Simulation summary

Formula & Space group & Case & Theory & Remark & Result \\
\hline
ordered Ba$_{0.5}$Sr$_{1.5}$Zn & C2/m & neutral H$_\text{i}$, 36-atom supercell & DFT (PBEsol) & - & density of states within about 0.4 eV of the Fermi level 1.193 states/eV per atom \\
ordered PtS$_{0.2}$Se$_{1.6}$Te$_{0.2}$ & P3m1 & neutral Se$_\text{Pt}$ (site 1 of 5), 45-atom supercell & r2SCAN+rVV10 & - & density of states within about 0.4 eV of the Fermi level 0.226 states/eV per atom \\
Ga$_{4}$InAu$_{3}$Ca$_{2}$ & P$\bar{4}$m2 & - & v2-sregTM & - & density of states within about 0.4 eV of the Fermi level 0.381 states/eV per atom \\
Cr$_{4}$SbSe$_{8}$ & R$\bar{3}$m & neutral V$_\text{Se}$ (3-fold site), 26-atom supercell & DFT (PBEsol) & - & density of states within about 0.4 eV of the Fermi level 0.408 states/eV per atom; spin polarisation near the Fermi level 77.36 %; net spin moment of the cell 24.04 μB; largest spin moment on one atom 3.134 μB \\
infinite-layer CuSrO$_{2}$ & - & - & DFT (r2SCAN) & - & density of states within about 0.4 eV of the Fermi level 0.176 states/eV per atom \\
NiFeZr$_{4}$ & I422 & - & DFT (r2SCAN) & - & density of states within about 0.4 eV of the Fermi level 1.032 states/eV per atom \\
ordered SrCu$_{2}$Sn$_{0.5}$Ge$_{1.5}$ & P$\bar{4}$m2 & neutral V$_\text{Cu}$ (site 2 of 3), 30-atom supercell & DFT (PBEsol) & - & density of states within about 0.4 eV of the Fermi level 0.438 states/eV per atom \\
Mo$_{4}$Ta$_{5}$ & P$\bar{3}$m1 & Hf$_\text{Ta}$ (site 3 of 3), sublattice concentration 1/20 & SG4 & - & density of states within about 0.4 eV of the Fermi level 0.848 states/eV per atom \\
Ti2MoBi & P4/mmm & neutral Ti-on-Mo antisite, 32-atom cell & DFT (PBEsol) & - & density of states within about 0.4 eV of the Fermi level 0.785 states/eV per atom \\
PdIr$_{2}$Y$_{3}$ & Cmmm & neutral Pd$_\text{Y}$ (8-fold site), 24-atom supercell & r2SCAN+SOC & - & density of states within about 0.4 eV of the Fermi level 0.443 states/eV per atom \\
Al$_{3}$Ga$_{4}$ZnSr$_{2}$ & P$\bar{4}$m2 & neutral V$_\text{Al}$ (5-fold site), 30-atom supercell & HSE12s & - & density of states within about 0.4 eV of the Fermi level 0.284 states/eV per atom \\
A15 InNb$_{3}$ & - & - & r2SCAN+SOC & - & density of states within about 0.4 eV of the Fermi level 1.252 states/eV per atom \\
Ge$_{4}$Si$_{11}$C & Cm & neutral V$_\text{Si}$ (site 5 of 11), 32-atom supercell & hybrid DFT (HSE06) & - & density of states within about 0.4 eV of the Fermi level 0.129 states/eV per atom \\
GaNb$_{2}$C MAX phase & P6$_{3}$/mmc & Li$_\text{Ga}$, sublattice concentration 1/8 & r2SCAN+SOC & - & density of states within about 0.4 eV of the Fermi level 0.394 states/eV per atom \\
CuZnRhO4 & Imma & - & LAK & - & density of states within about 0.4 eV of the Fermi level 0.583 states/eV per atom \\
hexagonal SnNi$_{3}$ & - & Li$_\text{Ni}$, sublattice concentration 1/18 & DFT (PBEsol) & - & density of states within about 0.4 eV of the Fermi level 0.756 states/eV per atom \\
VMo4 & R-3m & Nb substituting for V, 1 in 7 & r2SCAN+SOC & - & density of states within about 0.4 eV of the Fermi level 0.522 states/eV per atom \\
WCr3 & Fm-3m & neutral O interstitial, 32-atom cell & BEEF-vdW & doubtful & density of states within about 0.4 eV of the Fermi level 0.833 states/eV per atom \\
Co$_{5}$Hf$_{2}$B$_{4}$ & Fmmm & Mn$_\text{Co}$ (site 1 of 3), sublattice concentration 1/15 & hybrid DFT (HSE06) & - & density of states within about 0.4 eV of the Fermi level 0.247 states/eV per atom \\
AgIn6Au5Sn3 & P1 & Bi substituting for In (site 1 of 6), 1 in 12 & HSEsol & - & density of states within about 0.4 eV of the Fermi level 0.300 states/eV per atom \\
Pt$_{2}$Ta$_{2}$HfS$_{10}$ & P$\bar{1}$ & neutral Pt$_\text{i}$, 30-atom supercell & HSE12 & - & density of states within about 0.4 eV of the Fermi level 0.217 states/eV per atom \\
Pt$_{5}$ScSi & P4/mmm & - & DFT (PBEsol) & - & density of states within about 0.4 eV of the Fermi level 0.351 states/eV per atom \\
NbMnRuIr & F-43m & neutral Ir-on-Ru antisite, 32-atom cell & hybrid DFT (HSE06) & - & density of states within about 0.4 eV of the Fermi level 0.199 states/eV per atom; spin polarisation near the Fermi level 30.22 %; net spin moment of the cell 40.08 μB; largest spin moment on one atom 4.282 μB \\
MoTa$_{2}$ZrS$_{8}$ & Pmm2 & neutral Mo$_\text{Ta}$ (site 1 of 2), 24-atom supercell & DFT (PBEsol) & - & density of states within about 0.4 eV of the Fermi level 0.536 states/eV per atom; net spin moment of the cell 0.000 μB; largest spin moment on one atom 0.000 μB \\